{"formula": "IrPdO4", "sg": "Cmmm", "case": "+2.25% biaxial strain in the (001) plane", "xc": "SevenNet-0 (machine-learned potential)", "remark": "without LO-TO splitting", "ω_max(Γ) [1/cm]": 612}
{"formula": "orthorhombic ordered Ba0.25Ca0.75Se", "sg": "Cmmm, no. 65", "case": "on the lattice of BaCa3S4", "xc": "r2SCAN meta-GGA", "mean nearest-neighbour distance [Å]": 2.892, "Se-site bond length averaged over the 6 nearest neighbours [Å]": 2.951}